Simulation summary

ordered Mg0.5Cd0.5S (space group No. 160) by WC => enthalpy of formation -1.04 eV atom⁻¹